DFT results

Task: estimate the r²SCAN result for tetragonal intermetallic ZrRh₂Pd in P4/mmm, no. 123.
Answer: product of resistivity and electron mean free path in the ab plane 7.702 10⁻¹⁶ Ω m² and ρ0 × λ (∥ c) 8.602 10⁻¹⁶ Ω m²

Task: estimate the N12 result for IrRh in P4/mmm.
Answer: product of resistivity and electron mean free path in the ab plane 3.598 10⁻¹⁶ Ω m² and ρ0 × λ (∥ c) 3.755 10⁻¹⁶ Ω m²